Relaxed structures from a DFT study of the reaction Si2Cl6* → SiCl2SiCl3* + Cl* on Si-terminated Mo3Si(110) precovered with 7.4 Cl per nm²

They can include metastable forms and reference structures, such as a clean host or a free molecule. Learned potentials proposed many of the starting structures, and made any amorphous part.

A slab (Cl10Mo48Si24), relaxed in rev-vdW-DF2 with the first 32 atoms held:
82
Lattice="11.9807 0 0 -3.9936 11.2955 0 0 0 27.5" pbc="T T F"
Si 5.99 0 6
Si 9.984 1.412 6
Si 1.997 2.824 6
Si 5.99 4.236 6
Si -1.997 5.648 6
Si 1.997 7.06 6
Si 5.99 8.472 6
Si -1.997 9.884 6
Mo 0.499 0.706 6.865
Mo 3.494 0.706 6.865
Mo -0.499 3.53 6.865
Mo 8.486 3.53 6.865
Mo 4.493 6.354 6.865
Mo 7.488 6.354 6.865
Mo 0.499 9.178 6.865
Mo 3.494 9.178 6.865
Mo 7.987 0.706 7.729
Mo 5.99 2.118 7.729
Mo 3.994 3.53 7.729
Mo 1.997 4.942 7.729
Mo 0 6.354 7.729
Mo -1.997 7.766 7.729
Mo 7.987 9.178 7.729
Mo 5.99 10.589 7.729
Mo 1.498 2.118 8.594
Mo 10.483 2.118 8.594
Mo 6.489 4.942 8.594
Mo 9.485 4.942 8.594
Mo 2.496 7.766 8.594
Mo 5.491 7.766 8.594
Mo -1.498 10.589 8.594
Mo 1.498 10.589 8.594
Si 11.949 0.006 9.415
Si 4.008 1.409 9.428
Si 7.991 2.832 9.436
Si 0.01 4.245 9.412
Si 7.997 7.064 9.449
Si 0.009 8.453 9.417
Si 4.005 9.897 9.417
Si 3.968 5.644 9.457
Mo 5.41 3.477 10.342
Mo -1.453 6.422 10.309
Mo -2.544 9.097 10.327
Mo 6.532 9.248 10.325
Mo 9.392 0.626 10.378
Mo 6.59 0.813 10.363
Mo 2.559 3.603 10.388
Mo 1.452 6.267 10.387
Mo 1.981 0.654 11.095
Mo 0.034 2.144 11.081
Mo 10.001 3.553 11.148
Mo 7.993 4.947 11.149
Mo 5.98 6.339 11.077
Mo 2.009 9.223 11.061
Mo -0.033 10.569 11.072
Mo 4.007 7.768 11.156
Mo 4.362 1.95 12.026
Mo -0.424 7.946 12.045
Mo 7.631 10.719 12.012
Mo 0.408 4.764 12.102
Mo 8.451 7.648 12.113
Mo 7.701 2.385 12.233
Mo 4.302 10.324 12.224
Mo 3.427 5.064 12.286
Si 1.952 11.269 12.637
Si 10.063 1.437 12.651
Si 6.004 4.246 12.662
Si -1.911 5.755 12.701
Si 2.015 7.264 12.678
Si 6.017 8.437 12.67
Si 2.01 2.574 12.802
Si -2.033 9.835 12.848
Cl 1.701 5.143 14.174
Cl 10.973 0.458 14.348
Cl 4.971 0.843 14.355
Cl 0.854 8.097 14.358
Cl 5.02 4.83 14.489
Cl 7.087 7.894 14.477
Cl 7.813 2.464 14.597
Cl 4.13 10.197 14.583
Cl 1.794 2.172 14.855
Cl -1.855 10.06 14.939
